With r²SCAN, we obtain for LaTa2N4 [Cmcm] an ε_2^inter(3 eV) of 8.6 and an ε_2^inter(5 eV) of 8.3.
With r²SCAN, we obtain for V2RhIr3 [Cmmm] an ε_2^inter(0.5 eV) of 95, an ε_2^inter(0.75 eV) of 66, an ε_2^inter(1 eV) of 60, an ε_2^inter(1.25 eV) of 55, an ε_2^inter(1.5 eV) of 49 and an ε_2^inter(2 eV) of 49.
With r²SCAN, we obtain for ZrPd5 [Cmmm] an ε_2^inter(0.5 eV) of 38, an ε_2^inter(0.75 eV) of 37, an ε_2^inter(1 eV) of 39, an ε_2^inter(1.25 eV) of 30, an ε_2^inter(1.5 eV) of 25 and an ε_2^inter(2 eV) of 26.
With r²SCAN, we obtain for Ti3Zn4 [R-3] an ε_2^inter(0.5 eV) of 57, an ε_2^inter(0.75 eV) of 38, an ε_2^inter(1 eV) of 28, an ε_2^inter(1.25 eV) of 28, an ε_2^inter(1.5 eV) of 28 and an ε_2^inter(2 eV) of 21.